{"compound": "Si(100)(2×1)-H, one H atop each dimer atom", "system": "etch step (*Si)2(*SiH)SiH + H2O(g) + H2O(g) → (*Si)(*SiH)SiH(OH) + *SiH + H2O(g) (H2O breaking the Si-Si back bond, with a second H2O as the proton's relay), lateral cell area of 1.18 nm²", "method": "transition-state theory on ωB97M-V//r2SCAN+rVV10 with a CCSD(T) cluster correction", "remark": "r2SCAN+rVV10 missed its lab check on barriers", "lg(k/s⁻¹) at 25 °C, reactant already adsorbed": -21.4, "lg(k/s⁻¹) at 250 °C, reactant already adsorbed": -7.9, "lg(k/s⁻¹) at 600 °C, reactant already adsorbed": -0.8}